Computed values

## AcIrAsO in P4/nmm, No. 129
r²SCAN results
shortest Ac–O distance: 2.45 Å
shortest Ir–As distance: 2.48 Å

## Rb$_3$CuHg$_2$Cl$_9$ in C2/m, No. 12
r2SCAN+U+rVV10 results
shortest Cu–Cl distance: 2.31 Å
shortest Hg–Cl distance: 2.47 Å
shortest Rb–Cl distance: 3.25 Å